First-principles data

CsGeB₃O₇ in #33 by r2SCAN meta-GGA -> refractive indices for light polarised (along a) 1.566, refractive indices for light polarised (along b) 1.582, refractive indices for light polarised (along c) 1.610
Na4SnO3 in Cc by r2SCAN meta-GGA -> refractive indices for light polarised (at θ = 60° from z and φ = 180° from x) 1.844, refractive indices for light polarised (along b) 1.865, refractive indices for light polarised (at θ = 30° from z and φ = 0° from x) 1.890
Ag(C₈H₆ON₄S)(PF₆) in #8 by r2SCAN meta-GGA -> refractive indices for light polarised (at θ = 17° from z and φ = 0° from x) 1.626, refractive indices for light polarised (at θ = 73° from z and φ = 180° from x) 1.776, refractive indices for light polarised (along b) 1.861
Tl₄SiS₄ in #9 by r2SCAN and r2SCAN+rVV10 -> refractive indices for light polarised (at θ = 28° from z and φ = 180° from x) 2.620, refractive indices for light polarised (at θ = 62° from z and φ = 0° from x) 2.701, refractive indices for light polarised (along b) 2.748
TlTbP2Se6 in P21 by r2SCAN and r2SCAN+rVV10 -> refractive indices for light polarised (along b) 2.728, refractive indices for light polarised (at θ = 61° from z and φ = 180° from x) 2.728, refractive indices for light polarised (at θ = 29° from z and φ = 0° from x) 2.771
KLaSiSe4 in P21 by r2SCAN meta-GGA -> refractive indices for light polarised (at θ = 3° from z and φ = 0° from x) 2.063, refractive indices for light polarised (along b) 2.319, refractive indices for light polarised (at θ = 87° from z and φ = 180° from x) 2.352
Al₄SiC₄ in #186 by r2SCAN meta-GGA -> refractive indices for light polarised (across c) 2.610, refractive indices for light polarised (along c) 2.788
In₃PO₄ in #173 by r2SCAN meta-GGA -> refractive indices for light polarised (across c) 2.427, refractive indices for light polarised (along c) 2.912